First-principles data

With r²SCAN, we obtain for a neutral O interstitial in SrNi4SbAs2 [No. 123] (32-atom cell, from the pure elements) a formation energy E_f of -1.47 eV.

With AK13, we obtain for Cs2CaH4 [No. 139] a computed VBM–CBM gap of 5.66 eV.

With EAM (force field), we obtain for CuAl5 [No. 47] a volume of 14.6 A^3/atom.

With mTASK, we obtain for Rb2ZrCl4Br2 [I4/m] (remark: doubtful) an effective mass of electrons of 3.46 m_0.